First-principles data

Q: What does DFT (LDA) give for ordered Mo0.25W0.75S1.75Te0.25 in P3m1, #156?
A: The calculated electronic band gap is 0.28 eV.